a (11-20)-oriented Sn₃CuAu₂ surface [P6₃22] (film thickness 3.7 Å) was studied in DFT (PBEsol), where its E_surf equals 0.6 J/m².
Within r2SCAN meta-GGA, a thin (10-10)-oriented layer of InTi₃ (t ≈ 10 Å, outermost In atoms replaced with Al) (remark: doubtful) is found to have a WF of 4.3 eV.
Within r2SCAN meta-GGA, Se at the Cl position in CdFrCl₃ [P6₃/mmc] (1-in-18 replacement) is found to have a total spin magnetic moment of the cell of 0.999 μ_B and a highest spin magnetic moment among all atomic sites of 0.532 μ_B.
a (0 1 0)-oriented Al₆Ga₂Co surface [Immm] (film thickness 11.9 Å) was studied in HSE06 hybrid DFT, where its WF equals 4.2 eV.
A neutral missing Zr atom (site 1 of 2) in Cr₂Zr₃N₅ [C2/m] (30 atoms/cell) was studied in PBEsol+DMFT, where its largest screened d-shell local moment in the paramagnetic phase equals 2.583 μ_B and its max. instantaneous d moment equals 2.878 μ_B.
A (110) film of RhNiAl2 (about 12 Å thick) was studied in DFT (PBEsol), where its lattice parameter a equals 4.142 angstrom, its unit-cell parameter b equals 5.857 angstrom, its ⟨dNN⟩ equals 2.486 angstrom and its geometric thickness (center to center of the outermost atoms) equals 10.54 angstrom.
Within mBEEF, Y at the Sr position in RhSrAs [P6₃/mmc] (1-in-8 replacement) is found to have a density of electronic states g(E) within roughly 0.4 eV on either side of the Fermi level of 0.718 states/eV per atom.
Within DFT (PBEsol), Ti8Ta6Al [R-3] is found to have a density of electronic states g(E) within roughly 0.4 eV on either side of the Fermi level of 1.238 states/eV per atom, a Hill shear modulus of 37.55 GPa, a polycrystalline Young's modulus (Hill) of 103.7 GPa, a second-order elastic constant C11 of 203.1 GPa, a second-order elastic constant C12 of 116.0 GPa and a second-order elastic constant C13 of 120.9 GPa.
Within r2SCAN meta-GGA, a (11-20)-oriented TaTiC surface [P3m1] (film thickness 4.6 Å) is found to have a WF of 3.6 eV.
a (11-20)-oriented CoLiNa₂H₆ surface [P-3m1] (film thickness 5.0 Å) was studied in r²SCAN+rVV10, where its E_vac − E_VBM equals 4.4 eV.
SrPdAl3 [I4mm] was studied in MACE-MPA-0 (machine-learned potential), where its volume per atom equals 21 Å^3/atom.
a (1 0 0)-oriented PdTa₃ surface [Cmmm] (film thickness 8.6 Å) was studied in DFT-LDA, where its WF equals 4.3 eV.